According to r2SCAN+rVV10, the (10-14) surface of Ba2AgO2Br (R-3m) has a surface energy of 0.49 J/m^2.
At the DFT-r2SCAN level, a (211)-oriented tetragonal ScAu2 surface (I4/mmm, no. 139) shows a surface energy of 1.49 J/m^2.
According to r2SCAN+rVV10, a (110)-oriented tetragonal Y2AsSe surface (P4/mmm, no. 123) has a surface energy of 0.83 J/m^2.
At the DFT-r2SCAN level, a (101)-oriented orthorhombic Sc2Au surface (Pnma, no. 62) shows a surface energy of 1.52 J/m^2.
At the DFT-r2SCAN level, a (110)-oriented cubic HfSi31 surface (I-43m, no. 217) shows a surface energy of 1.46 J/m^2.
According to DFT-r2SCAN, a (100)-oriented cubic Mg26ZnO27 surface (Fm-3m, no. 225) has a surface energy of 1.09 J/m^2.